Li2NiO3 (space group C2/m)
functional: DFT (r2SCAN)
formation enthalpy: -1.7 eV per atom

InMo3Te3 (space group P63/m)
functional: r2SCAN+rVV10
formation enthalpy: -0.3 eV per atom